Simulation summary

Experimentally, CsCaCl3 (Pm-3m) has a density of 2.9 g/cm³. Within r²SCAN+rVV10, cubic perovskite cesium calcium chloride is found to have a density of 3.00 g/cm³, an energy above competing phases of -19 meV/atom and a cohesive energy of 4.08 eV/atom.

A Ga_Sn center in SnThS4 [I4_1/a] was studied in the study of a defect (r²SCAN+rVV10, against HSE06's band edges), where its defect's formation energy in mid-gap, under the growth that favours it equals 0.64 eV, its peak energy of the emission equals 0.85 eV and its defect's classical barrier to capture equals 0.32 eV.

antiperovskite ZnCo3C was studied in PBE, where its magnetic moment equals 0.21 μB per atom.

SrIF [P4/nmm] was studied in vdW-DF3-opt2, where its computed band gap equals 4.30 eV.

NiZnO3 [R-3] (ion: Zn, by: vacancy, directions: 1) was studied in r²SCAN (on a learned potential's structures, which DFT didn't relax again where its forces were small, with any size correction from that potential's own relaxations), where its migration barrier for Zn by vacancies equals 1.23 eV.

Within r²SCAN+rVV10, NbOCl2F [Cmc21] is found to have a density of 3.09 g/cm³, an energy above competing phases of -3 meV/atom and a cohesive energy of 5.04 eV/atom.

Within RPBE, the (102) face of SnMgNdSb [P4/nmm] is found to have an adsorption energy of whole NH3 in RPBE of -0.80 eV.

Within VASP (PBE), Al24Ga12N36 containing strontium as an impurity is found to have a level above the valence edge of 0.8873 eV, a log10 of the hole capture coefficient of -7.56 cm³/s, a DLTS peak temperature of 428 K and a radiative electron capture coefficient of 0.172 10⁻¹³ cm³/s.